Formula, Symmetry, System, Theory, Length of the most stretched W–C bond at 17.5% shear strain [Å], Length of the most stretched W–C bond at 19.7% shear strain [Å], Length of the most stretched W–C bond at 21% shear strain [Å], Length of the most stretched W–C bond at 22.8% shear strain [Å], Length of the most stretched W–C bond at 24.5% shear strain [Å]
hexagonal WC, P-6m2, "WC-type structure, in shear on (10-11) along [-12-10], other stresses relaxed", r²SCAN, 2.448, 2.510, 2.547, 2.613, 2.679